PBEsol gives W-site In impurity at the mixed dislocation (b = 1/2⟨111⟩, character angle 71°) in cubic W (Im-3m, no. 229) (slip vector 1/2⟨111⟩ on (110), line sense along ⟨111⟩, one defect per 8.2 Å of dislocation length) an In nearest-neighbour distance in bulk of 2.79 Å and a Löwdin charge of In in the bulk of -0.75 e.